First-principles data

With HSE06 hybrid DFT, we obtain for Li3Fe2(P2O7)2 (space group P1) (element: Li) a mean binding energy of the Li of 4.84 eV, a mean voltage for removing all the Li of 4.84 V, a swelling with the Li, against the emptied crystal of -6.3 %, an energy above rivals with all the Li removed of 147 meV per atom and a calculated band gap with all the Li removed of 1.75 eV.
With HSE06 hybrid DFT, we obtain for olivine LiCoPO4 (element: Li) a mean binding energy of the Li of 4.41 eV, a mean voltage for removing all the Li of 4.41 V, a swelling with the Li, against the emptied crystal of 4.6 %, an energy above rivals with all the Li removed of 69 meV per atom, a calculated band gap with all the Li removed of 3.01 eV and a specific energy as a cathode for Li of 735 Wh/kg.